Computed values

the Li jump via O-Si⁴⁺-O (Si(001)/SiO2 interface, model B, around site 21, ∠Si-O-Si 150°/141°, ε = -1.5%, q = +1) was studied in HSE06, where its formation energy referenced to the atom in crystalline Si and the host in the same charge state equals -1.95 eV, its reaction energy of the hop equals -0.550 eV and its hopping barrier equals 0 eV.